| compound | case | functional | remark | IP [eV] |
|---|---|---|---|---|
| Bi₃SbTe₆ | 2D form | rev-vdW-DF2 | doubtful | 5.42 |
| ordered In₀.₅Ga₀.₅Se | 2D form, in the InGaS₂ lattice | HSE06@PBE | doubtful | 6.17 |